Simulation summary

At the r2SCAN level, trigonal ordered Ba$_{0.5}$Ca$_{0.5}$MgIn in P$\bar{3}$m1 shows an intrinsic resistivity at 300 K of 40 micro-ohm cm.
According to vdW-DF3-opt1, tetragonal Hf$_2$ZrCN$_2$ in I4mm has a DOS within ~0.2 eV of E$_F$ of 0.246 states/eV per atom.